Compound & Method & Electronic density of states near the Fermi level (within about 0.4 eV) [states/eV per atom] \\
\hline
4H(a)-TaSe2 & mBEEF & 0.644 \\